DFT results

| compound | case | method | remark | result |
|---|---|---|---|---|
| elementary step CHCCHCHCCH* + * → CHCCHCHCC* + H* on Ru(10-11) | - | optB88-vdW//rev-vdW-DF2 | not checked against measurements | reaction energy (each species adsorbed separately) -0.30 eV |
| 0°-aligned WSe2/WSe2 bilayer (bottom layer AbA, top layer BcB) | anion positions in capital letters, lowest atomic plane first | DFT (LDA) | not checked against measurements | interlayer spacing between the facing atomic planes 3.078 Å; electrostatic potential step (vacuum above minus below) -66.7 mV; interlayer shear mode of rigid layers 16.5 cm-1; interlayer breathing mode of rigid layers 25.5 cm-1; splitting of the top two valence bands at K 78 meV; mean electrostatic potential at the upper layer's atoms minus the lower's -63.8 mV |